{"formula": "clean Cu(100)", "case": "ordered monolayer of the phosphonic acid C4H11O3P (R-PO(OH)2 → RPO3H* + ½ H2, R = butyl), 3.94 molecules per nm², 1 per cell", "xc": "optB88-vdW on rev-vdW-DF2 geometries", "remark": "this kind of calculation missed its lab check; such changes were mostly too negative; noisy by about 0.05 eV", "change in work function on coating [eV]": -1.23}